First-principles data

Compound & Space group & Method & Computed band gap [eV] \\
\hline
Rb$_{3}$AuSn$_{4}$ & Pmmn, #59 & HSE06 hybrid DFT & 0.97 \\
CaGa2SnN4 & I-42m & DD-r2SCANH with spin-orbit coupling & 2.52 \\
calcium hydroxychloride & P6$_{3}$mc, #186 & HSE06 hybrid DFT & 6.98 \\
BiSbTe$_{3}$ & R3m, #160 & HSE06 hybrid DFT & 0.48 \\